Calculated properties

When a Ti_V center (site 2 of 3) in vanadium selenide (V2Se3) (Cm) (1/12 substitution) is calculated with r²SCAN+rVV10 (remark: doubtful: the cells may be in different spin or electronic states, so their differences needn't come from the stated change), the substitution energy E_sub is -5.6 eV.

When a W_In center in CuAl2-type AgIn2 (1/16 substitution) is calculated with MS0 (remark: doubtful: it includes the strain energy of another functional's geometry), the substitution energy E_sub is 3.6 eV.

When a Ta_Sn center (site 1 of 2) in zirconium tin sulfide (ZrSnS4) (P1) (1/4 substitution) is calculated with PET-MAD-S 1.6+D3(BJ) (machine-learned potential), the substitution energy E_sub is -2.3 eV.

When Cd substituting for Pt in fluorite-type PtAl2 (Fm-3m) (1 in 16) is calculated with HSE06 hybrid DFT (remark: doubtful), the substitution energy E_sub is 3.3 eV.

We ran DFT-LDA on a Sn_Ti center in 1T-TiS2 (1/9 substitution) (remark: doubtful: it includes the strain energy of another functional's geometry) and found that its substitution energy E_sub is 4.0 eV.

We ran WC on Se substituting for Cl in Rb4AuI2Cl (P2/m) (1 in 4) (remark: doubtful: it includes the strain energy of another functional's geometry) and found that its substitution energy E_sub is 3.4 eV.

We ran r²SCAN+rVV10 on Sn substituting for Sb (site 2 of 3) in Ge2BiSb3Te8 (Cm) (1 in 9) and found that its substitution energy E_sub is -0.3 eV.

We ran SevenNet-0 (machine-learned potential) on N substituting for C (site 1 of 4) in Si2C (Cm) (1 in 12) (remark: doubtful: it relaxed to a cell whose proportions differ from the given one's by over 8%) and found that its substitution energy E_sub is -0.3 eV.

When an Al_Si center (5-fold site) in gadolinium cobalt silicide (GdCoSi3) (I4mm) (1/15 substitution) is calculated with SevenNet-0 (machine-learned potential), the substitution energy E_sub is 0.2 eV.

When a Sc_Ti center in S2 Se6 Sn3 Ti1 (P3m1) (1/4 substitution) is calculated with r²SCAN+D3(BJ) (remark: doubtful), the substitution energy E_sub is -0.9 eV.

When a Hg_Al center (6-fold site) in Ca-Mg-Al compound Ca3Mg2Al7 (C2/m) (1/21 substitution) is calculated with DFT-LDA (remark: doubtful: it includes the strain energy of another functional's geometry), the substitution energy E_sub is -0.3 eV.

When Sn substituting for V in CV2 (P-3m1) (1 in 18) is calculated with r²SCAN+SOC, the substitution energy E_sub is 3.3 eV.